DFT results

hydroxylated α-cristobalite SiO2(101) (4.9 OH/nm², single silanols), etch step (*O)3SiF + HCOOH(g) → (*O)2SiF(OCHO) + *OH (HCOOH breaking the Si-O back bond), 1.63 nm² cell
functional: HSE06-D3(BJ)//r2SCAN+rVV10
calculated electronic gap of the starting thin slab model, counting surface states: 7.75 eV
E_HOMO − E_vac of the slab before reaction: -9.15 eV
E_LUMO − E_vac of the slab before reaction: -1.40 eV
calculated gap between the highest occupied and lowest unoccupied levels of the thin slab with adsorbed products, including surface states: 7.30 eV

Si(111), with one H on each top Si atom, etch step (*Si)Ge(OH)3 + HCl(g) → *SiH + GeCl(OH)3(g) (HCl breaking the last Ge-Si back bond), 1.15 nm² cell
functional: HSE06-D3(BJ)//r2SCAN+rVV10
remark: its k-points omit Γ, so the gap may be too wide
calculated electronic gap of the starting thin slab model, counting surface states: 1.85 eV
E_HOMO − E_vac of the slab before reaction: -5.44 eV
E_LUMO − E_vac of the slab before reaction: -3.59 eV
calculated band gap of the thin slab at the transition state, including surface states: 1.86 eV
calculated Eg (thin slab with surface states, after the step, any gaseous product desorbed): 1.85 eV
top of the slab's occupied states relative to vacuum at the end of the step, with any evolved gas removed: -5.27 eV

Si3N4 (amorphous, surface NH2: 4.3 nm⁻², surface NH: 4.3 nm⁻²), etch step (*N)2(*NH)SiF + HF(g) → (*N)2SiF2 + *NH2 (HF breaking the Si-N back bond (to *NH), with a neighbouring group of the surface as the proton's relay), at the Si that starts bonded to F at 1.61, N at 1.70, N at 1.78 and N at 1.82 Å, whose 1.70 Å bond breaks, 1.16 nm² cell
functional: HSE06-D3(BJ)//r2SCAN+rVV10
remark: one patch of a glass that a learned potential made; one site of one small amorphous model; the surface is metastable, as it has a lower form
calculated electronic gap of the starting thin slab model, counting surface states: 4.58 eV
E_HOMO − E_vac of the slab before reaction: -5.38 eV
E_LUMO − E_vac of the slab before reaction: -0.80 eV